We ran r2SCAN on HSE06 geometries on an O vacancy in A-La<sub>2</sub>O<sub>3</sub> (charge -1, spin 1/2, on the O site with 6 La at a mean 2.73 Å, about C3v symmetry, nucleus: La with 7 O at 2.31 to 2.75 Å, 3.98 Å from the atom with the most spin, mean of 3 alike) (remark: hardly checked against measurements for such a metal; this charge is never the stable one; the defect's images may have set the spin's place; the orbital term is left out, and may be large; the isotropic part lacks core polarization) and found that its ¹³⁹La Fermi contact hyperfine coupling is 12.6 MHz and its b(¹³⁹La) (A∥ = a<sub>iso</sub> + 2b) is 0.23 MHz.